DFT results

PBEsol + Kubo-Greenwood gives random substitution of molybdenum by zirconium in molybdenum in #229 (defect-to-lattice-site ratio 6.0:100, frozen ions, orientationally averaged) a residual resistivity of 6.1 μΩ cm and a residual resistivity per defect concentration of 1.0 μΩ cm per % of sites. r2SCAN + Kubo-Greenwood on PBEsol geometries predicts that random substitution of copper by rhenium in copper in #225 (defect-to-lattice-site ratio 2.9:100, frozen ions, orientationally averaged) has a residual resistivity of 37.5 μΩ cm and a residual resistivity per defect concentration of 13 μΩ cm per % of sites.